r2SCAN meta-GGA gives an O atom (bonded to 1 In, 1 Ga and 1 Zn; 3.38 Å from the defect) at interstitial H (charge -1; as H on metal; nearest metals In at 1.9 Å, In at 2.1 Å, Ga at 3.1 Å, Zn at 3.3 Å and Zn at 3.5 Å) in low-density amorphous structure of InGaZnO4 at 5.24 grams per cubic centimetre (remark: such values missed their lab check; a learned potential made the glass; usually not the lowest form at this charge) a NQCC C_Q for ¹⁷O of 5.37 MHz and an asymmetry parameter of the nuclear quadrupole interaction of 0.12.